Relaxed structures from a DFT study of the aqueous cleavage of the Si-N bond of SiF3-NHSiH3 (a cluster model of silicon nitride) by acid hydrolysis with H3O⁺; 1 further explicit water

They can include metastable forms and fragments. Learned potentials proposed many of the starting structures.

The reactants' complex (3 F, 9 H, 1 N, 2 O and 2 Si atoms, charge +1, singlet), relaxed in B3LYP-D4 in a continuum of water:
17
pbc="F F F"
F 2.419 -1.266 -0.241
Si 1.352 -0.647 -1.245
F 1.96 -0.908 -2.694
F 0.049 -1.569 -1.186
N 0.984 0.935 -0.881
Si -0.502 1.84 -1.109
O 0.05 -0.381 2.409
O -1.82 -1.1 1.062
H 1.768 1.482 -0.51
H -1.037 2.284 0.199
H -0.243 3.028 -1.956
H -1.457 0.927 -1.774
H -0.872 -0.757 1.727
H 0.41 0.452 2.055
H 0.778 -1.028 2.379
H -2.335 -1.781 1.531
H -1.504 -1.509 0.234

The products' complex (3 F, 9 H, 1 N, 2 O and 2 Si atoms, charge +1, singlet), relaxed in B3LYP-D4 in a continuum of water:
17
pbc="F F F"
F -1.852 0.296 3.321
Si -1.357 -0.63 2.128
F -2.034 -2.044 2.365
F -1.996 -0.014 0.807
N 0.017 0.878 -1.514
Si -0.044 -0.839 -2.18
O 1.75 0.879 0.746
O 0.215 -0.79 2.047
H -0.901 1.209 -1.181
H -0.438 -1.684 -1.041
H 1.324 -1.104 -2.657
H -1.046 -0.807 -3.26
H 0.677 0.958 -0.701
H 2.641 0.537 0.565
H 1.885 1.733 1.191
H 0.828 -0.139 1.582
H 0.332 1.561 -2.218

An intermediate (3 F, 9 H, 1 N, 2 O and 2 Si atoms, charge +1, singlet), relaxed in B3LYP-D4 in a continuum of water:
17
pbc="F F F"
F 0.957 -0.891 -1.704
Si 0.763 -0.159 -0.239
F 1.664 1.167 -0.614
F 0.551 0.272 1.345
N -0.841 0.694 -0.791
Si -1.69 1.807 0.386
O 2.294 -1.085 0.322
O -0.29 -1.68 0.214
H -0.621 1.223 -1.647
H -2.202 0.962 1.478
H -0.704 2.809 0.825
H -2.791 2.427 -0.38
H -1.51 -0.021 -1.108
H 2.617 -1.851 -0.186
H 2.445 -1.252 1.27
H -0.229 -2.494 -0.319
H -0.412 -1.927 1.148

An intermediate (3 F, 9 H, 1 N, 2 O and 2 Si atoms, charge +1, singlet), relaxed in B3LYP-D4 in a continuum of water:
17
pbc="F F F"
F 0.486 -2.004 0.994
Si 1.208 -0.86 0.093
F 2.722 -1.377 0.532
F 1.466 -1.196 -1.473
N -0.573 -0.266 -0.414
Si -1.796 -1.54 -0.883
O 1.484 0.682 0.687
O 0.239 2.825 0.885
H -0.476 0.413 -1.183
H -1.071 -2.597 -1.61
H -2.392 -2.024 0.375
H -2.793 -0.87 -1.741
H 0.744 1.896 0.788
H 2.366 0.831 1.07
H -0.973 0.285 0.358
H -0.132 3.081 0.018
H -0.511 2.721 1.504

The reactants' complex (3 F, 9 H, 1 N, 2 O and 2 Si atoms, charge +1, singlet), relaxed in B3LYP-D4 in a continuum of water:
17
pbc="F F F"
F -0.159 -1.665 2.311
Si 0.813 -0.709 1.524
F 1.343 0.407 2.5
F 2.031 -1.542 0.978
N -0.042 0.033 0.199
Si -1.367 1.289 0.507
O -1.065 -1.994 -1.238
O 1.675 1.283 -1.453
H -0.473 -0.759 -0.404
H -0.658 2.499 0.955
H -2.227 0.705 1.552
H -2.036 1.439 -0.795
H -1.996 -2.175 -1.03
H 0.678 0.499 -0.464
H -1.049 -1.823 -2.194
H 2.308 1.845 -0.978
H 2.223 0.67 -1.971

An intermediate (3 F, 9 H, 1 N, 2 O and 2 Si atoms, charge +1, singlet), relaxed in B3LYP-D4 in a continuum of water:
17
pbc="F F F"
F 1.246 0.26 -0.942
Si -0.311 -0.077 -0.721
F -1.233 -0.146 -2.039
F -0.833 -0.32 0.785
N -0.71 1.778 -0.535
Si -0.157 2.637 0.992
O 1.053 -3.076 1.016
O -0.041 -1.844 -0.843
H -0.332 2.267 -1.36
H -0.053 4.067 0.646
H 1.147 2.051 1.352
H -1.199 2.375 1.999
H 1.944 -3.387 0.783
H 0.555 -3.876 1.258
H 0.437 -2.39 -0.064
H 0.215 -2.222 -1.703
H -1.73 1.903 -0.623
